Crystal & Symmetry & System & Theory & Result \\
\hline
full-Heusler Fe2GeTi & No. 225 & - & DFT-HSE06 & mean atomic volume 11.7 Å³ per atom \\
Ni2GaSnAl intermetallic & No. 10 & superlattice period 1 + 1 & PET-OMat-S (machine-learned potential) & K0 114 GPa \\
Ti4In & Immm & - & rSCAN & density of states within about 0.4 eV of the Fermi energy 1.155 states/eV per atom \\
La2C2N4BrCl & Pm & 1 + 1 superlattice & DFT-r2SCAN & mean atomic volume 16.5 Å³ per atom \\
PdNiSi (palladium nickel silicide) & No. 129 & - & N12 & density of states within about 0.4 eV of the Fermi energy 0.194 states/eV per atom \\
ReWTe4 (rhenium tungsten telluride) & No. 164 & superlattice period 2 + 2 & rev-vdW-DF2 & mean atomic volume 25.6 Å³ per atom \\
ZnCdS2 & P4/nmm & 2 + 2 superlattice & DFT-r2SCAN & mean atomic volume 18.4 Å³ per atom \\
AlGaS2Te & No. 44 & superlattice period 1 + 1 & DFT-HSE06 & calculated VBM–CBM gap 2.95 eV \\